With r2SCAN meta-GGA, we obtain for Ge3Si2C (P3m1) (at 8 GPa) a volume change of -7.068 %.

Calculations on μ-Ta$_7$Co$_6$ (pressure: 3 GPa) with r2SCAN meta-GGA yield a volume change of -1.195 %.

With DFT (PBEsol), we obtain for NaNCO (R3m) (pressure: 4 GPa) a volume change of -11.53 %.

With DFT (PBEsol), we obtain for CoPt$_2$Pd$_2$ (I4/mmm) (pressure: 15 GPa) a volume change of -5.346 %.

Calculations on NaFeP (P4/nmm) (pressure: 3 GPa) with r2SCAN meta-GGA yield a volume change of -4.417 %.

With r²SCAN+rVV10, we obtain for Ga$_3$B$_4$N$_4$P$_3$ (R3m) (pressure: 4.5 GPa) a volume change of -3.938 %.

Calculations on Mn$_8$Co$_{10}$NiPd (I4/mmm) (pressure: 7.5 GPa) with DFT (PBEsol) yield a volume change of -3.252 %.

Calculations on KNaAl$_2$Ge$_2$ (P4mm) (pressure: 8 GPa) with DFT (PBEsol) yield a volume change of -15.84 %.